First-principles data

## bare Mo(110), inhibitor layer of 1,3-dimethylimidazol-2-ylidene (bound by IMe → C5H7N2* + ½ H2), 1.54 nm² cell, 0.7 molecules per nm²
r2SCAN+rVV10 results
mean length of the C-Mo bonds to the surface: 2.38 Å
mean length of the N-Mo bonds to the surface: 2.15 Å
mean Bader charge of a molecule's largest adsorbed fragment: -1.39 e
change in the cell's dipole moment from the uninhibited surface (positive if its positive end points outward): 0.69 e Å